Computed values

Ba1 In1 N1 in P4/nmm, tetragonal by PBEsol => density of states within about 0.2 eV of the Fermi energy 0.285 states/eV per atom, G_H 26.09 GPa, Hill-averaged Young's modulus 67.34 GPa, single-crystal elastic constant C11 80.00 GPa, single-crystal elastic constant C12 29.54 GPa, single-crystal elastic constant C13 34.87 GPa
Ga6 In2 S1 Se7 in P3m1, trigonal, -0.5% biaxial strain parallel to (0001) by rVV10 => mean atomic volume 26.3 Å3/atom
Ge3 Se2 Te1 in P21/m, monoclinic by WC => m_h* (harmonic average over directions) 0.198 m₀
MgPb2Se3 in P-3m1, +2.4% biaxial strain in the (0001) plane, other dimensions held by PBEsol => average nearest-neighbor distance 2.955 Å, minimum first-shell distance around Mg 2.850 Å, distance from Mg to its farthest first-shell neighbor 2.850 Å